[PBEsol ΔSCF on r2SCAN+rVV10 geometries] α-cristobalite SiO2(101) slab with single (Q3) silanols at a coverage of 4.9 nm⁻², C atom (in C8H17N2Ni; bonded to H, N and 2 C; C-N 1.46 Å, C-C 1.52 to 1.53 Å) of the adsorbed product of the step O-H* + Ni(iPr-amd)2 → O-Ni(iPr-amd)* + HiPr-amd (iPr-amd = N,N'-diisopropylacetamidinato), coverage 0.61 per nm² (remark: its lab check passed, but had no case like this; the product may have lower forms): C 1s BE (vs. E_vac of the adsorbate-free surface, one-point calibration to experiment) = 291.86 eV